[r2SCAN+rVV10] PbBr2 [P-3m1], (10-13) surface (remark: perhaps lowered by a distortion): E_surf = 0.18 J/m2
[DFT (PBEsol)] monoclinic Cu3Zn2S4 [Pm]: average volume per atom = 17.2 Å³ per atom